DFT results

- a-Si$_3$N$_4$ with 4.3 NH$_2$/nm² and 4.3 NH/nm², reaction Si(OH)(OtBu)3 → C12H27O4Si* + H* (by O-H scission, opening one of the surface's Si-N bonds; Si(OH)(OtBu)3 = tris(tert-butoxy)(hydroxy)silane), 1.16 nm² cell: rev-vdW-DF2//r²SCAN+rVV10 (remark: not checked against measurements; its edge-sharing tetrahedra may be unusually reactive; one patch of a glass that a learned potential made; the slab has a lower form) ΔE, separated reactants → adsorbed products, annealed surface -1.64 eV
- Ir(111) whose terrace holds 1.0 O atoms per nm², etch step *IrO2 + *O → IrO3(g) (the Ir is an adatom, and takes O from the terrace), 1.02 nm² cell: rev-vdW-DF2//r²SCAN+rVV10 (remark: not checked against measurements; the open-shell product is less sure) reaction energy including product desorption 3.66 eV, energy change on desorption of the gaseous product 2.75 eV
- reaction Ir(Me-amd)(CO)2* → Ir(Me-amd)(CO)* + CO* on Si-terminated IrSi(011) (axes b < a < c), Me-amd: N,N'-dimethylacetamidinate: RPBE//rev-vdW-DF2 (remark: this method puts whole depositions too far uphill) energy of reaction with all species adsorbed separately -0.46 eV
- surface reaction CFO_ads → CF_ads + O_ads on single-crystal Mo(110): r²SCAN+rVV10//rev-vdW-DF2 (remark: not checked against measurements) energy of reaction with all species adsorbed separately -1.60 eV
- a-SiO$_2$ with 1.4 free OH/nm², ligand transfer O* + Htfac → O-H* + tfac* (tfac = trifluoroacetylacetonate), which hands tfac to a top Si atom (originally bonded to 4 O), 1.45 nm² cell: HSE06-D3(BJ)//r²SCAN+rVV10 (remark: not checked against measurements; one patch of a glass that a learned potential made; other bonds change too; the site is in a strained three-membered ring; the surface is metastable, as it has a lower form) reaction energy relative to the separated reactants -1.41 eV
- surface reaction CH$_3$CH$_2$CH$_3$_ads → CH$_3$CH$_2$CH$_2$_ads + H_ads on single-crystal W(110): rev-vdW-DF2 (remark: not checked against measurements) energy of reaction with all species adsorbed separately -0.82 eV
- a-HfO$_2$ (6.7 OH/nm²), reaction O-H* + Hf(MeCp)2Me(OMe) → O-Hf(MeCp)2Me* + MeOH (Hf(MeCp)2Me(OMe) = methoxo(methyl)bis(methylcyclopentadienyl)hafnium) at a full inhibitor layer of acetylacetone (enol) (bound by Hacac + OH* → C5H7O2* + H2O; 3.3 per nm²), less one molecule per cell,, 1.19 nm² cell: r²SCAN+rVV10 (remark: not checked against measurements; a spectator ligand has slipped on or left its metal; a surface atom is drawn up, over an unknown barrier; one patch of a glass that a learned potential made) energy of the adsorbed products relative to the separated reactants 1.00 eV
- the reaction Rh(Cp)* + O* → Rh* + cyclo[CH(O)CHCHCHCH]* on Rh(111): rev-vdW-DF2 (remark: this method puts whole depositions too far uphill) energy of reaction with all species adsorbed separately 1.06 eV
- pristine Ru(0001), reaction HfCl4 → HfCl3* + Cl* at a full inhibitor layer of iodoethane (bound by EtI → C2H4* + I* + ½ H2; 2.5 per nm²), 1.57 nm² cell: optB88-vdW//r²SCAN+rVV10 (remark: not checked against measurements; the inhibitors move aside, over an unknown barrier) energy of the adsorbed products relative to the separated reactants -0.50 eV
- reaction Ni(dmap)* → Ni(CH3N(CH2)CH2CH(CH3)O)* + H* on Ni(111), dmap: 1-dimethylamino-2-propoxide: optB88-vdW//rev-vdW-DF2 (remark: this method puts whole depositions too far uphill) energy of reaction with all species adsorbed separately 0.12 eV
- H–I bond scission in HI* to give H* and I* on Al-terminated γ-TiAl(110): rev-vdW-DF2 (remark: not checked against measurements) energy of reaction with all species adsorbed separately -1.74 eV
- reaction Mo(N(CH3)2)3(NH2)* → Mo(N(CH3)2)3(NH)* + H* on Mo/N-terminated β-Mo2N(001): optB88-vdW//rev-vdW-DF2 (remark: this method puts whole depositions too far uphill) energy of reaction with all species adsorbed separately -0.39 eV
- reaction cyclo[CH2CH2CH2CHCH]* → cyclo[CH2CH2CHCHCH]* + H* on Mo/Si-terminated tetragonal MoSi2(110): rev-vdW-DF2 (remark: not checked against measurements) energy of reaction with all species adsorbed separately 0.15 eV
- (2×1) Ge(100) with Cl on every dimer atom, one each, etch step (*Ge)2(*GeCl)GeCl + H(g) → (*Ge)2GeHCl + *GeCl• (H• breaking the Ge-Ge dimer bond), 1.28 nm² cell: r²SCAN+rVV10 (remark: not checked against measurements) reaction energy relative to the separated reactants -1.46 eV
- pristine Cu(111), reaction Hf(NEtMe)4 → Hf(NEtMe)3* + NEtMe* (Hf(NEtMe)4 = tetrakis(ethylmethylamido)hafnium), 1.48 nm² cell: RPBE//r²SCAN+rVV10 (remark: not checked against measurements) ΔE, separated reactants → adsorbed products, annealed surface 1.35 eV
- (2×1) Si(100) with one fluorine atom chemisorbed on each atom of the surface dimers, etch step (*Si)2(*SiF)Si• + Br2(g) → (*Si)2(*SiF)SiBr + Br(g) (the dangling bond taking Br from Br2), 1.18 nm² cell: RPBE//r²SCAN+rVV10 (remark: not checked against measurements; other bonds change too; without the halogen atom's spin-orbit coupling) reaction energy from separated reactants to separated products -1.03 eV, energy of the adsorbed products relative to the separated reactants -2.12 eV
- β-ZrF$_4$ ($\bar{1}$11) facet, ligand transfer F* + Sn(acac)2 → acac* + SnF(acac), which hands acac to a top Zr atom (originally bonded to 6 F), 1.80 nm² cell: RPBE//r²SCAN+rVV10 (remark: not checked against measurements) reaction energy from the separated reactants to the separated products -0.30 eV, reaction energy before product desorption, relative to the separated reactants -0.04 eV, energy change on desorption of the gaseous product -0.26 eV
- otherwise clean Si(001)-2×1, with one C atom as the first atom's partner in its dimer, reaction Cl* + H* → HCl(g) (recombinative desorption) at neighbouring atoms of two dimers in one row (Si-Cl and Si-H), 2.36 nm² cell: r²SCAN+rVV10 (remark: not checked against measurements) ΔE$_{rxn}$ (separated products) 2.57 eV
- bond-breaking step that turns adsorbed CH$_3$CH into adsorbed CH$_3$C plus hydrogen adatom on Al/Ir-terminated IrAl(110): RPBE//rev-vdW-DF2 (remark: not checked against measurements) energy of reaction with all species adsorbed separately -0.51 eV
- amorphous MoO$_3$ surface bearing 4.1 OH groups per square nanometer, a model of the native oxide on Mo metal, reaction O-H* + HfI4 → O-HfI3* + HI, 1.46 nm² cell: rev-vdW-DF2//r²SCAN+rVV10 (remark: not checked against measurements; a structure isn't fully relaxed; one patch of a glass that a learned potential made) reaction energy from the separated reactants to the separated products -0.66 eV, gaseous product desorption energy 0.43 eV
- a-Ta$_2$O$_5$ (4.7 OH/nm²), reaction O-H* + Ru(EtCp)2 → O-Ru(EtCp)* + EtCpH (Ru(EtCp)2 = bis(ethylcyclopentadienyl)ruthenium) at a full inhibitor layer of butanethiol (bound by BuSH + OH* → C4H9S* + H2O; 3.1 per nm²), less one molecule per cell,, 1.27 nm² cell: optB88-vdW//r²SCAN+rVV10 (remark: not checked against measurements; one patch of a glass that a learned potential made; the slab has a lower form) energy of the adsorbed products relative to the separated reactants -0.62 eV, reaction energy from the separated reactants to the separated products 0.72 eV
- CHC* → CH* + C* on Si-terminated NiSi$_2$(111): r²SCAN+rVV10//rev-vdW-DF2 (remark: not checked against measurements) energy of reaction with all species adsorbed separately 1.73 eV
- elementary step RhH(PF$_3$)$_2$* → RhH(PF$_3$)* + PF$_3$* on Si-terminated RhSi(011) in the MnP structure (b < a < c setting): rev-vdW-DF2 (remark: this method puts whole depositions too far uphill) energy of reaction with all species adsorbed separately 0.26 eV
- pristine (100) surface of TiN, reaction Mo(cht)(CO)3 → Mo(cht)(CO)2* + CO* (Mo(cht)(CO)3 = tricarbonyl(cycloheptatriene)molybdenum), 1.16 nm² cell: optB88-vdW//r²SCAN+rVV10 (remark: not checked against measurements) ΔE, separated reactants → adsorbed products, annealed surface -2.36 eV